PET-MAD-S 1.6+D3(BJ) (machine-learned potential) gives TeAsBr (P3m1, No. 156) (in the unit cell of TeAsCl) (remark: without LO-TO splitting) a highest optical phonon frequency at Γ of 230 cm^-1.